| formula | case | functional | remark | adsorption energy (negative if bound) [eV] |
|---|---|---|---|---|
| trisilylamine adsorbed on bare monoclinic HfO2(-111) | coverage 0.76 per nm², intact | HSE06-D3//r2SCAN+rVV10 | not checked against measurements; at best metastable, as a reacted form is lower in r2SCAN+rVV10 | -2.20 |
| Sn(NMe2)4 adsorbed on α-cristobalite SiO2(101) with 4.9 Si-CH3 per nm² | coverage 0.61 per nm², intact | rev-vdW-DF2//r2SCAN+rVV10 | not checked against measurements; at best metastable, as a reacted form is lower in r2SCAN+rVV10 | -0.45 |